With r2SCAN+rVV10, we obtain for Li2CdGeS4 (space group #31) a shear modulus G of 18 GPa and a Young's modulus E of 47 GPa.

Calculations on EuRh2B2N (space group #139) with r2SCAN yield a shear modulus G of 79 GPa and a Young's modulus E of 208 GPa.

Calculations on the (10-1) NbMn2P12 surface (space group #15) with r2SCAN yield an adsorption energy of intact NH3 (r²SCAN) of -1.03 eV.

Calculations on Pb7MgGa16Te16Se16 (space group C2) with HSEsol yield a magnetic moment of 0.00 μB/atom.

With r2SCAN, we obtain for the (103) BaMg5Cu2 surface (space group #71) (remark: on (103), next to Ba and Cu) a H2 dissociation barrier relative to the adsorbed molecule at the r2SCAN level of 0.24 eV, a r2SCAN H2(g) dissociative chemisorption barrier of 0.175 eV and a transition-state energy ETS for dissociative adsorption of H2 (r²SCAN) of 0.18 eV.

With r2SCAN, we obtain for VMo (space group #65) a magnetic moment of 0.00 μB/atom.

With r2SCAN+rVV10, we obtain for a neutral Se vacancy in La3BiSe6 (space group Cmc21) (Se-rich) an E_form of 2.41 eV.

With DD-r2SCANH with spin-orbit coupling, we obtain for zinc borate phosphate (space group #33) a smallest vertical gap relative to the band gap Eg, both from DD-r2SCANH of 0.20 eV.

Calculations on MgAl2GeN4 (space group #121) with HSE06 yield a theoretical minimum direct band gap of 4.73 eV, a D_calc of 3.90 g/cm³ and an energy above the lowest-energy combination of other phases of 41 meV atom⁻¹.

Calculations on Ce6PuO12 (space group #148) with r2SCAN yield a mean atomic volume of 15.5 Å^3/atom.

With r2SCAN, we obtain for Pd7CdAs2 (space group #139) a magnetic moment of 0.00 μB/atom.

Calculations on Sc4Mg3Cu (space group #123) with LDA yield a mean atomic volume of 20.4 Å^3/atom.

With r2SCAN, we obtain for the (100) Ti3MoC3 surface (space group #63) an E_surf of 2.11 J/m2.

With GW (G0W0@r2SCAN), we obtain for Na2BeSiO4 (space group #14) (start: r²SCAN) a theoretical energy gap of 8.37 eV.

Calculations on Dy5Si2BO13 (space group #6) with r2SCAN (remark: 4f moments left out) yield a magnetic moment of 0.00 μB/atom.

Calculations on Zr4MnBi2 (space group #140) with r2SCAN yield a mean atomic volume of 23.9 Å^3/atom.